Formula; Space group; Functional; Result
Ba₆Fe₈S₁₅; I4/m, tetragonal; r²SCAN shifted to the HSE06 gap; "refractive index perpendicular to the c axis at 589 nm 2.23; refractive index n_c at 589 nm 5.03"
Y₄PtSe₃; I4/mmm, tetragonal; r2SCAN; "R at λ = 450 nm 27 %; R at λ = 550 nm 28 %; R at λ = 633 nm 33 %; R at λ = 650 nm 34 %"
NbV₅Mo₆; Immm, orthorhombic; r2SCAN; "bare intraband plasma frequency ħω_p 7.20 eV; lowest of the three principal unscreened plasma energies 6.73 eV; position of the lowest plasmon resonance 11.25 eV; plasmonic figure of merit −ε′/ε″ at 633 nm 0.05; α_s (opaque sample) 33 %; T_vis of a 10 nm film 15 %"
Mn₃NbO₈; Cc, monoclinic; r²SCAN+U shifted to the HSE06 gap; "RI at 589 nm (21° from the c axis) 2.43; refractive index at 589 nm for light polarized at 32° to a 2.59; refractive index at 589 nm for light polarized at 23° to b 2.62"
MnRu₃; P6₃/mmc, hexagonal; r2SCAN; "principal component of the electric field gradient at the manganese site -0.57 ×10²¹ V/m²; Mn-site field-gradient asymmetry parameter 0.00; magnitude of C_Q(Mn) 4.54 MHz; frequency of the uppermost Mn NQR line 1.36 MHz; principal component of the electric field gradient at the ruthenium site -1.13 ×10²¹ V/m²; Ru-site field-gradient asymmetry parameter 0.77"
Cs₈Au₅H; I4̄, tetragonal; r2SCAN; "Cs 5p PDOS per atom integrated over occupied states 6.0; Cs 5p-band center vs. E_F (occupied states) -10.85 eV; Au 5d PDOS per atom integrated over occupied states 9.9; Au 5d-band center vs. E_F (occupied states) -4.32 eV; H 1s PDOS per atom integrated over occupied states 1.6; H 1s-band center vs. E_F (occupied states) -2.76 eV"
MnCr₂Se₃S; Cm, monoclinic; r2SCAN; "elastic stiffness constant C11 106 GPa; elastic stiffness constant C12 44.3 GPa; elastic stiffness constant C13 32.8 GPa; elastic stiffness constant C22 138 GPa; elastic stiffness constant C23 35.0 GPa; elastic stiffness constant C33 119 GPa"
InSnO₂F; P4mm, tetragonal; r2SCAN; band gap E_g neglecting spin-orbit coupling (r2SCAN) 2.01 eV
ScAuIn; P6̄2c, hexagonal; r2SCAN; "bare intraband plasma frequency ħω_p 1.69 eV; lowest of the three principal unscreened plasma energies 1.07 eV; position of the lowest plasmon resonance 11.77 eV; α_s (opaque sample) 43 %; T_vis of a 10 nm film 21 %; spectral width of the hyperbolic regime 0.00 eV"
EuAu₅Ga; I4̄m2, tetragonal; r2SCAN; "Eu 5d contribution to N(E_F) in states per eV per Eu atom 0.45; Eu 4f contribution to N(E_F) in states per eV per Eu atom 0.93; Au 5d contribution to N(E_F) in states per eV per Au atom 0.071; Ga 4s contribution to N(E_F) in states per eV per Ga atom 0.086; Ga 4p contribution to N(E_F) in states per eV per Ga atom 0.36"
NaCl-type cerium phosphide; -; r²SCAN+rVV10; "d(log moment)/d(log volume) 1.52; bulk modulus of elasticity 64.7 GPa"
Rb₄SrU₃S₁₂; Im3̄m, cubic; r²SCAN+rVV10; m_e* 5.10 mₑ